DFT results

r2SCAN + spin-orbit coupling + Boltzmann transport with a constant mean free path run on B2 TiRh [Pm-3m], r2SCAN structure (remark: the same calculation in r2SCAN missed its lab check; the lattice has imaginary phonons at 295 K in one or more functionals) finished: low-field Hall coefficient R_0 at T = 295 K = -0.927 ×10⁻¹⁰ m³/C
r2SCAN + spin-orbit coupling + Boltzmann transport with a constant mean free path run on tetragonal ZrIn3 [I4/mmm], at the r2SCAN equilibrium geometry (remark: the same calculation in r2SCAN missed its lab check; so anisotropic that a polycrystal's value can lie far from the mean) finished: ordinary low-field Hall coefficient R_H for B ∥ a at 295 K (negative for electrons) = -1.31 ×10⁻¹⁰ m³/C, low-field ordinary Hall coefficient R_H at 295 K for B ∥ c = -0.830 ×10⁻¹⁰ m³/C, orientationally averaged weak-field ordinary Hall coefficient at 295 K = -1.15 ×10⁻¹⁰ m³/C
HSE06 + Boltzmann transport with a constant mean free path run on A15 Nb3Si, at the r2SCAN equilibrium geometry (remark: the same calculation in r2SCAN missed its lab check; the lattice has imaginary phonons at 295 K in one or more functionals) finished: low-field Hall coefficient R_0 at T = 295 K = 1.59 ×10⁻¹⁰ m³/C
LAK + Boltzmann transport with a constant mean free path run on lacunar spinel GaNb4S8, at the r2SCAN equilibrium geometry (remark: the same calculation in r2SCAN missed its lab check) finished: low-field Hall coefficient R_0 at T = 295 K = -9.10 ×10⁻¹⁰ m³/C
r2SCAN + spin-orbit coupling + Boltzmann transport with a constant relaxation time run on Lu2Pt [Pnma], r2SCAN structure, axes b < a < c (remark: the same calculation in r2SCAN missed its lab check on Hall coefficients for a constant mean free path; a component's sign depends on the scattering that is assumed; so anisotropic that a polycrystal's value can lie far from the mean) finished: ordinary low-field Hall coefficient R_H for B ∥ a at 295 K (negative for electrons) = 0.365 ×10⁻¹⁰ m³/C, 295 K ordinary Hall coeff. (low field, B along b, − for electrons, + for holes) = -5.79 ×10⁻¹⁰ m³/C, low-field ordinary Hall coefficient R_H at 295 K for B ∥ c = -1.31 ×10⁻¹⁰ m³/C, orientationally averaged weak-field ordinary Hall coefficient at 295 K = -2.25 ×10⁻¹⁰ m³/C
HSE06 + Boltzmann transport with a constant mean free path run on cubic W3Ni2N [P4132], at the r2SCAN equilibrium geometry (remark: the same calculation in r2SCAN missed its lab check) finished: low-field Hall coefficient R_0 at T = 295 K = 5.66 ×10⁻¹⁰ m³/C
LAK + Boltzmann transport with a constant relaxation time run on orthorhombic WCoB [Pnma], crystal structure from r2SCAN, cell edges b, a, c in order of increasing length (remark: the same calculation in r2SCAN missed its lab check on Hall coefficients for a constant mean free path) finished: ordinary low-field Hall coefficient R_H for B ∥ a at 295 K (negative for electrons) = 5.65 ×10⁻¹⁰ m³/C, 295 K ordinary Hall coeff. (low field, B along b, − for electrons, + for holes) = 8.15 ×10⁻¹⁰ m³/C, low-field ordinary Hall coefficient R_H at 295 K for B ∥ c = -15.8 ×10⁻¹⁰ m³/C, orientationally averaged weak-field ordinary Hall coefficient at 295 K = -0.671 ×10⁻¹⁰ m³/C
r2SCAN + Boltzmann transport with electron-phonon scattering run on L12 Mg3In [Pm-3m] (remark: this method missed its lab check on Hall coefficients for a constant mean free path; the functionals disagree on the Hall coefficient's sign) finished: low-field Hall coefficient R_0 at T = 295 K = 0.387 ×10⁻¹⁰ m³/C, phonon-limited μ_H(295 K) = 6.3 cm2/V·s
PBEsol + Boltzmann transport with a constant mean free path run on monoclinic CuNbTe2 [P21/m], crystal structure from r2SCAN, cell edges b, a, c in order of increasing length (remark: the same calculation in r2SCAN missed its lab check; so anisotropic that a polycrystal's value can lie far from the mean) finished: orientationally averaged weak-field ordinary Hall coefficient at 295 K = 0.851 ×10⁻¹⁰ m³/C
PBEsol + Boltzmann transport with a constant relaxation time run on Ba2BiSb2 [Immm], r2SCAN structure, axes a < b < c (remark: the same calculation in r2SCAN missed its lab check on Hall coefficients for a constant mean free path; without dispersion, so weakly bound layers or chains may lie too far apart; a component's sign depends on the scattering that is assumed; so anisotropic that a polycrystal's value can lie far from the mean) finished: ordinary low-field Hall coefficient R_H for B ∥ a at 295 K (negative for electrons) = -2.51 ×10⁻¹⁰ m³/C, 295 K ordinary Hall coeff. (low field, B along b, − for electrons, + for holes) = 13.6 ×10⁻¹⁰ m³/C, low-field ordinary Hall coefficient R_H at 295 K for B ∥ c = 7.28 ×10⁻¹⁰ m³/C, orientationally averaged weak-field ordinary Hall coefficient at 295 K = 6.11 ×10⁻¹⁰ m³/C
HSE06 + Boltzmann transport with a constant relaxation time run on rocksalt niobium carbide, at the r2SCAN equilibrium geometry (remark: the same calculation in r2SCAN missed its lab check on Hall coefficients for a constant mean free path) finished: low-field Hall coefficient R_0 at T = 295 K = -0.968 ×10⁻¹⁰ m³/C
HSE06 + Boltzmann transport with a constant mean free path run on hexagonal close-packed rhenium, at the r2SCAN equilibrium geometry (remark: the same calculation in r2SCAN missed its lab check; the lattice has imaginary phonons at 295 K in one or more functionals) finished: ordinary low-field Hall coefficient R_H for B ∥ a at 295 K (negative for electrons) = 0.116 ×10⁻¹⁰ m³/C, low-field ordinary Hall coefficient R_H at 295 K for B ∥ c = 1.09 ×10⁻¹⁰ m³/C, orientationally averaged weak-field ordinary Hall coefficient at 295 K = 0.440 ×10⁻¹⁰ m³/C
r2SCAN + Boltzmann transport with a constant mean free path run on tetragonal CuAuSn [I4/mmm], at the r2SCAN equilibrium geometry (remark: this method missed its lab check; the bands' parts of the mean Hall coefficient nearly cancel, so unequal scattering could change even its sign) finished: ordinary low-field Hall coefficient R_H for B ∥ a at 295 K (negative for electrons) = -0.546 ×10⁻¹⁰ m³/C, low-field ordinary Hall coefficient R_H at 295 K for B ∥ c = -0.335 ×10⁻¹⁰ m³/C, orientationally averaged weak-field ordinary Hall coefficient at 295 K = -0.476 ×10⁻¹⁰ m³/C
LAK + Boltzmann transport with a constant mean free path run on B2 TiBe, at the r2SCAN equilibrium geometry (remark: the same calculation in r2SCAN missed its lab check) finished: low-field Hall coefficient R_0 at T = 295 K = 13.1 ×10⁻¹⁰ m³/C
HSE06 + Boltzmann transport with a constant mean free path run on orthorhombic Cs2Cu5Se4 [Cmcm], DFT-r2SCAN optimised structure, a_0 < c_0 < b_0 (remark: the same calculation in r2SCAN missed its lab check; a component's sign depends on the scattering that is assumed; so anisotropic that a polycrystal's value can lie far from the mean; numerically unsure, as it hardly conducts in one direction) finished: ordinary low-field Hall coefficient R_H for B ∥ a at 295 K (negative for electrons) = 936 ×10⁻¹⁰ m³/C, 295 K ordinary Hall coeff. (low field, B along b, − for electrons, + for holes) = 12.9 ×10⁻¹⁰ m³/C, low-field ordinary Hall coefficient R_H at 295 K for B ∥ c = 13.0 ×10⁻¹⁰ m³/C, orientationally averaged weak-field ordinary Hall coefficient at 295 K = 321 ×10⁻¹⁰ m³/C
r2SCAN + Boltzmann transport with a constant relaxation time run on cubic ordered Mg0.5Zn0.5Ag [Fm-3m], at the r2SCAN equilibrium geometry (remark: this method missed its lab check on Hall coefficients for a constant mean free path) finished: low-field Hall coefficient R_0 at T = 295 K = 0.206 ×10⁻¹⁰ m³/C
HSE06 + Boltzmann transport with a constant relaxation time run on LaAuBi2 [P4/nmm], r2SCAN structure (remark: the same calculation in r2SCAN missed its lab check on Hall coefficients for a constant mean free path; without dispersion, so weakly bound layers or chains may lie too far apart; may not be converged; so anisotropic that a polycrystal's value can lie far from the mean) finished: ordinary low-field Hall coefficient R_H for B ∥ a at 295 K (negative for electrons) = -6.09 ×10⁻¹⁰ m³/C, low-field ordinary Hall coefficient R_H at 295 K for B ∥ c = -0.972 ×10⁻¹⁰ m³/C, orientationally averaged weak-field ordinary Hall coefficient at 295 K = -4.39 ×10⁻¹⁰ m³/C
PBEsol + Boltzmann transport with a constant relaxation time run on tetragonal Ba2Nb5O9 [P4/mmm], at the r2SCAN equilibrium geometry (remark: the same calculation in r2SCAN missed its lab check on Hall coefficients for a constant mean free path; so anisotropic that a polycrystal's value can lie far from the mean) finished: ordinary low-field Hall coefficient R_H for B ∥ a at 295 K (negative for electrons) = -6.41 ×10⁻¹⁰ m³/C, low-field ordinary Hall coefficient R_H at 295 K for B ∥ c = -3.81 ×10⁻¹⁰ m³/C, orientationally averaged weak-field ordinary Hall coefficient at 295 K = -5.54 ×10⁻¹⁰ m³/C
r2SCAN + Boltzmann transport with a constant mean free path run on FeB-type YNi, structure optimized with r2SCAN, axes chosen so that a > c > b (remark: this method missed its lab check; a component's sign depends on the scattering that is assumed; the bands' parts of the mean Hall coefficient nearly cancel, so unequal scattering could change even its sign; so anisotropic that a polycrystal's value can lie far from the mean) finished: ordinary low-field Hall coefficient R_H for B ∥ a at 295 K (negative for electrons) = -0.467 ×10⁻¹⁰ m³/C, 295 K ordinary Hall coeff. (low field, B along b, − for electrons, + for holes) = -0.723 ×10⁻¹⁰ m³/C, low-field ordinary Hall coefficient R_H at 295 K for B ∥ c = 1.56 ×10⁻¹⁰ m³/C, orientationally averaged weak-field ordinary Hall coefficient at 295 K = 0.123 ×10⁻¹⁰ m³/C
LAK + Boltzmann transport with a constant relaxation time run on rhombohedral La2Ir7 [R-3m], at the r2SCAN equilibrium geometry (remark: the same calculation in r2SCAN missed its lab check on Hall coefficients for a constant mean free path) finished: ordinary low-field Hall coefficient R_H for B ∥ a at 295 K (negative for electrons) = 4.62 ×10⁻¹⁰ m³/C, low-field ordinary Hall coefficient R_H at 295 K for B ∥ c = 2.48 ×10⁻¹⁰ m³/C, orientationally averaged weak-field ordinary Hall coefficient at 295 K = 3.90 ×10⁻¹⁰ m³/C
PBEsol + Boltzmann transport with a constant mean free path run on Ni2TaAl [Fm-3m], r2SCAN structure (remark: the same calculation in r2SCAN missed its lab check; the lattice has imaginary phonons at 295 K in one or more functionals) finished: low-field Hall coefficient R_0 at T = 295 K = 2.77 ×10⁻¹⁰ m³/C
PBEsol + Boltzmann transport with electron-phonon scattering run on cubic LiPdAl2 [Fm-3m] (remark: the same calculation in r2SCAN missed its lab check on Hall coefficients for a constant mean free path) finished: low-field Hall coefficient R_0 at T = 295 K = 1.77 ×10⁻¹⁰ m³/C, phonon-limited μ_H(295 K) = 31 cm2/V·s
r2SCAN + Boltzmann transport with a constant mean free path run on orthorhombic YRhGe [Pnma], crystal structure from r2SCAN, cell edges b, a, c in order of increasing length (remark: this method missed its lab check; the bands' parts of the mean Hall coefficient nearly cancel, so unequal scattering could change even its sign) finished: ordinary low-field Hall coefficient R_H for B ∥ a at 295 K (negative for electrons) = 3.08 ×10⁻¹⁰ m³/C, 295 K ordinary Hall coeff. (low field, B along b, − for electrons, + for holes) = 2.17 ×10⁻¹⁰ m³/C, low-field ordinary Hall coefficient R_H at 295 K for B ∥ c = -4.30 ×10⁻¹⁰ m³/C, orientationally averaged weak-field ordinary Hall coefficient at 295 K = 0.316 ×10⁻¹⁰ m³/C
HSE06 + Boltzmann transport with a constant relaxation time run on W2NiP3 [C2/m], r2SCAN structure, axes b < c < a (remark: the same calculation in r2SCAN missed its lab check on Hall coefficients for a constant mean free path) finished: orientationally averaged weak-field ordinary Hall coefficient at 295 K = 3.61 ×10⁻¹⁰ m³/C
LAK + Boltzmann transport with a constant mean free path run on hcp ruthenium, at the r2SCAN equilibrium geometry (remark: the same calculation in r2SCAN missed its lab check) finished: ordinary low-field Hall coefficient R_H for B ∥ a at 295 K (negative for electrons) = 0.361 ×10⁻¹⁰ m³/C, low-field ordinary Hall coefficient R_H at 295 K for B ∥ c = 0.055 ×10⁻¹⁰ m³/C, orientationally averaged weak-field ordinary Hall coefficient at 295 K = 0.259 ×10⁻¹⁰ m³/C
LAK + Boltzmann transport with a constant mean free path run on cubic HfRh3B [Pm-3m], at the r2SCAN equilibrium geometry (remark: the same calculation in r2SCAN missed its lab check; its Fermi surface is small, so slight doping could change this greatly; it has a gap, or nearly one, in some functional, so may be no metal; the mean Hall coefficient's sign depends on the scattering that is assumed) finished: low-field Hall coefficient R_0 at T = 295 K = -289 ×10⁻¹⁰ m³/C
PBEsol + Boltzmann transport with a constant relaxation time run on orthorhombic Pd2Tl [Pnma], crystal structure from r2SCAN, cell edges b, a, c in order of increasing length (remark: the same calculation in r2SCAN missed its lab check on Hall coefficients for a constant mean free path; so anisotropic that a polycrystal's value can lie far from the mean) finished: ordinary low-field Hall coefficient R_H for B ∥ a at 295 K (negative for electrons) = 0.160 ×10⁻¹⁰ m³/C, 295 K ordinary Hall coeff. (low field, B along b, − for electrons, + for holes) = -1.87 ×10⁻¹⁰ m³/C, low-field ordinary Hall coefficient R_H at 295 K for B ∥ c = 3.27 ×10⁻¹⁰ m³/C, orientationally averaged weak-field ordinary Hall coefficient at 295 K = 0.518 ×10⁻¹⁰ m³/C
PBEsol + Boltzmann transport with a constant mean free path run on orthorhombic YPt2Si [Pnma], crystal structure from r²SCAN, lattice constants ordered c < b < a (remark: the same calculation in r2SCAN missed its lab check) finished: ordinary low-field Hall coefficient R_H for B ∥ a at 295 K (negative for electrons) = -3.57 ×10⁻¹⁰ m³/C, 295 K ordinary Hall coeff. (low field, B along b, − for electrons, + for holes) = -6.45 ×10⁻¹⁰ m³/C, low-field ordinary Hall coefficient R_H at 295 K for B ∥ c = -4.91 ×10⁻¹⁰ m³/C, orientationally averaged weak-field ordinary Hall coefficient at 295 K = -4.97 ×10⁻¹⁰ m³/C
r2SCAN + Boltzmann transport with a constant relaxation time run on trigonal YGaI [P-3m1], at the r2SCAN equilibrium geometry (remark: this method missed its lab check on Hall coefficients for a constant mean free path; without dispersion, so weakly bound layers or chains may lie too far apart; so anisotropic that a polycrystal's value can lie far from the mean) finished: ordinary low-field Hall coefficient R_H for B ∥ a at 295 K (negative for electrons) = 47.5 ×10⁻¹⁰ m³/C, low-field ordinary Hall coefficient R_H at 295 K for B ∥ c = -56.5 ×10⁻¹⁰ m³/C, orientationally averaged weak-field ordinary Hall coefficient at 295 K = 12.8 ×10⁻¹⁰ m³/C
LAK + Boltzmann transport with a constant mean free path run on cubic Ca3Pb [Pm-3m], at the r2SCAN equilibrium geometry (remark: the same calculation in r2SCAN missed its lab check; its Fermi surface is small, so slight doping could change this greatly; it has a gap, or nearly one, in some functional, so may be no metal; the lattice has imaginary phonons at 295 K in one or more functionals) finished: low-field Hall coefficient R_0 at T = 295 K = -108 ×10⁻¹⁰ m³/C
PBEsol + Boltzmann transport with a constant relaxation time run on BaNi2P4 [I4/mmm], r2SCAN structure (remark: the same calculation in r2SCAN missed its lab check on Hall coefficients for a constant mean free path) finished: ordinary low-field Hall coefficient R_H for B ∥ a at 295 K (negative for electrons) = 2.84 ×10⁻¹⁰ m³/C, low-field ordinary Hall coefficient R_H at 295 K for B ∥ c = 3.25 ×10⁻¹⁰ m³/C, orientationally averaged weak-field ordinary Hall coefficient at 295 K = 2.97 ×10⁻¹⁰ m³/C
r2SCAN + Boltzmann transport with a constant mean free path run on δ-Pd2Al3, at the r2SCAN equilibrium geometry (remark: this method missed its lab check) finished: ordinary low-field Hall coefficient R_H for B ∥ a at 295 K (negative for electrons) = 1.96 ×10⁻¹⁰ m³/C, low-field ordinary Hall coefficient R_H at 295 K for B ∥ c = 3.27 ×10⁻¹⁰ m³/C, orientationally averaged weak-field ordinary Hall coefficient at 295 K = 2.39 ×10⁻¹⁰ m³/C